| Formula | System | Method | Remark | Result |
|---|---|---|---|---|
| α-cristobalite SiO2(101) with 4.9 single silanols per nm² | surface O atom (bonded to Si, and to Si of the adsorbate; level with the adsorbate-free surface's top heavy atom) beside the adsorbed product of the step O-H* + SiMe2(NMe2)2 → O-SiMe2(NMe2)* + HNMe2, coverage 0.61 per nm² | r²SCAN ΔSCF on r²SCAN+rVV10 geometries | its lab check passed, but had no case like this; the product may have lower forms | binding energy E_b of the oxygen 1s level with respect to the vacuum level of the surface without adsorbates (calibrated to one measured line) 537.68 eV; O 1s chemical shift referenced to the substrate's own O 1s line -0.29 eV; initial-state contribution to the O 1s core-level shift relative to the substrate peak -0.23 eV; O 1s XPS shift due to final-state effects, measured from the substrate's own peak -0.06 eV |
| monoclinic HfO2(-111) hydroxylated to 2.3 bridged and 2.3 terminal OH groups/nm² | surface O atom (bonded to Hf, and to Hf of the adsorbate; accepting an H bond from O; level with the adsorbate-free surface's top heavy atom) beside the adsorbed product of the step O-H* + Hf(NEt2)4 → O-Hf(NEt2)3* + HNEt2, coverage 0.76 per nm² | PBEsol ΔSCF on r²SCAN+rVV10 geometries | its lab check passed, but had no case like this; the product may have lower forms | binding energy E_b of the oxygen 1s level with respect to the vacuum level of the surface without adsorbates (calibrated to one measured line) 534.96 eV; O 1s chemical shift referenced to the substrate's own O 1s line -0.39 eV |
| hydroxylated wurtzite ZnO(0001) surface with 5.6 OH per nm² in bridge sites | surface O atom (bonded to H and Zn, and to Zn of the adsorbate; 0.6 Å above the adsorbate-free surface's top heavy atom) beside the adsorbed product of the step O-H* + ZnEt2 → O-ZnEt* + C2H6, coverage 0.92 per nm² | r²SCAN ΔSCF on r²SCAN+rVV10 geometries | its lab check passed, but had no case like this; the slab has an unscreened polarization field; the slab's own field lowers the top's lines by roughly 0.2 eV against the substrate's; the product may have lower forms | binding energy E_b of the oxygen 1s level with respect to the vacuum level of the surface without adsorbates (calibrated to one measured line) 534.73 eV; O 1s chemical shift referenced to the substrate's own O 1s line 1.45 eV; initial-state contribution to the O 1s core-level shift relative to the substrate peak 0.30 eV |
| amorphous Al2O3 with 7.2 F atoms/nm² | surface O atom (bonded to 3 Al; 3.7 Å below the adsorbate-free surface's top heavy atom) beside intact adsorbed AlMe3, coverage 0.90 per nm² | r²SCAN ΔSCF on r²SCAN+rVV10 geometries | its lab check passed, but had no case like this; one small patch, and a learned potential made the glass; the surface is metastable, as it has a lower form; partly dissociated, with a bond stretched by over 18%; at best metastable, as a reacted form is lower; a bond of the surface opens | binding energy E_b of the oxygen 1s level with respect to the vacuum level of the surface without adsorbates (calibrated to one measured line) 537.47 eV; O 1s chemical shift referenced to the substrate's own O 1s line -0.25 eV; initial-state contribution to the O 1s core-level shift relative to the substrate peak -0.36 eV; O 1s XPS shift due to final-state effects, measured from the substrate's own peak 0.11 eV |
| clean Rh(111) | O atom (bonded to O, and to Rh of the surface) of intact adsorbed O2, coverage 1.01 per nm² | r²SCAN ΔSCF on r²SCAN+rVV10 geometries | - | O 1s binding energy (referenced to the Fermi level, calibrated to one measured line) 530.42 eV |
| bare NiAl(110) surface | O atom (bonded to C, and to 2 Al of the surface) of intact adsorbed acetone, coverage 1.08 per nm² | RPBE ΔSCF on r²SCAN+rVV10 geometries | its lab check passed, but had no case like this | O 1s binding energy (referenced to the Fermi level, calibrated to one measured line) 531.19 eV |
| amorphous Si3N4 with 4.3 NH2 and 4.3 NH per nm² | O atom (bonded to C and Al; accepting 2 H bonds from N) of intact adsorbed AlMe2(OiPr), coverage 0.86 per nm² | HSE06 ΔSCF on r²SCAN+rVV10 geometries | its lab check passed, but had no case like this; one small patch, and a learned potential made the glass; the surface is metastable, as it has a lower form | binding energy E_b of the oxygen 1s level with respect to the vacuum level of the surface without adsorbates (calibrated to one measured line) 534.65 eV |
| pristine p(2×2)-reconstructed Ge(100) with buckled dimers | O atom (bonded to 3 Ge of the surface) of reacted O2 (split into 2 × O (on Ge)), coverage 0.78 per nm² | PBEsol ΔSCF on r²SCAN+rVV10 geometries | other products may be lower | binding energy E_b of the oxygen 1s level with respect to the vacuum level of the surface without adsorbates (calibrated to one measured line) 535.59 eV |
| Ru(0001) with a quarter monolayer of atomic oxygen adsorbed at hcp hollows in a (2×2) arrangement | surface O atom (bonded to Ru, and to P of the adsorbate; 0.9 Å above the adsorbate-free surface's top heavy atom) beside reacted PCl3 (split into ClP (on O and Ru) and 2 × Cl (on Ru)), coverage 0.99 per nm² | RPBE ΔSCF on r²SCAN+rVV10 geometries | its lab check passed, but had no case like this; other products may be lower | O 1s binding energy (referenced to the Fermi level, calibrated to one measured line) 529.75 eV |
| pristine surface of amorphous InGaZnO4 | surface O atom (bonded to Ga, and to C of the adsorbate; 0.3 Å below the adsorbate-free surface's top heavy atom) beside reacted CF2 (split into CF (on Ga and O) and F (on Ga and Zn)), coverage 0.86 per nm² | r²SCAN ΔSCF on r²SCAN+rVV10 geometries | its lab check passed, but had no case like this; one small patch, and a learned potential made the glass; other products may be lower; less sure, as electrons probably drifted into a level that the hole pulls down | binding energy E_b of the oxygen 1s level with respect to the vacuum level of the surface without adsorbates (calibrated to one measured line) 539.73 eV; O 1s chemical shift referenced to the substrate's own O 1s line 3.69 eV; O 1s XPS shift due to final-state effects, measured from the substrate's own peak 1.14 eV |
| Si0.5Ge0.5(100), with OH on each dimer's Si and H on its Ge, on alternate sides of the row | O atom (in C2H4O2; bonded to C, and to Si of the surface) of reacted acetic acid (inserted into a surface Ge-Si bond), coverage 0.82 per nm² | PBEsol ΔSCF on r²SCAN+rVV10 geometries | one random arrangement of the alloy; other products may be lower | binding energy E_b of the oxygen 1s level with respect to the vacuum level of the surface without adsorbates (calibrated to one measured line) 536.33 eV |
| Si(100)-(2×1), with one OH and one H on each dimer, and every OH on the same side of the row | surface O atom (bonded to Si, and to Hf of the adsorbate; level with the adsorbate-free surface's top heavy atom) beside the adsorbed product of the step O-H* + HfCl4 → O-HfCl3* + HCl, coverage 0.85 per nm² | PBEsol ΔSCF on r²SCAN+rVV10 geometries | its lab check passed, but had no case like this; the product may have lower forms | binding energy E_b of the oxygen 1s level with respect to the vacuum level of the surface without adsorbates (calibrated to one measured line) 535.55 eV |
| clean Mo(110) | O atom (in C8H10O2Ru; bonded to C, and to 2 Mo of the surface) of reacted tricarbonyl(2,3-dimethylbutadiene)ruthenium (split into C8H10O2Ru (on Mo) and CO (on Mo)), coverage 0.89 per nm² | r²SCAN ΔSCF on r²SCAN+rVV10 geometries | its lab check passed, but had no case like this; other products may be lower | O 1s binding energy (referenced to the Fermi level, calibrated to one measured line) 531.22 eV |
| hydroxylated monoclinic ZrO2(-111) surface (4.5 bridging OH/nm²) | O atom (in CH3O3S; bonded to S, and to Zr of the surface; one of 3 alike) of the adsorbed product of the step OH* + MeSO3H → O3SMe* + H2O, coverage 0.75 per nm² | r²SCAN ΔSCF on r²SCAN+rVV10 geometries | its lab check passed, but had no case like this; the product may have lower forms | binding energy E_b of the oxygen 1s level with respect to the vacuum level of the surface without adsorbates (calibrated to one measured line) 537.13 eV; O 1s chemical shift referenced to the substrate's own O 1s line 2.46 eV; initial-state contribution to the O 1s core-level shift relative to the substrate peak 1.24 eV; O 1s XPS shift due to final-state effects, measured from the substrate's own peak 1.22 eV |
| gaseous dichlorodioxotungsten (WO2Cl2) | O atom (bonded to W; one of 2 alike), isolated molecule | RPBE ΔSCF on r²SCAN+rVV10 geometries | its lab check passed, but lacked some of these elements | O 1s core-electron binding energy (CEBE) relative to vacuum after calibration to a single measured line 537.99 eV; O 1s XPS peak shift in binding energy, referenced to O with 2 bonded H neighbours in H2O vapour -1.91 eV |
| bare CoSi2(111), ending in a Si-Co-Si trilayer | O atom (bonded to C, and to Si of the surface) of intact adsorbed HCOOH, coverage 0.91 per nm² | r²SCAN ΔSCF on r²SCAN+rVV10 geometries | its lab check passed, but had no case like this; at best metastable, as a reacted form is lower | O 1s binding energy (referenced to the Fermi level, calibrated to one measured line) 533.13 eV |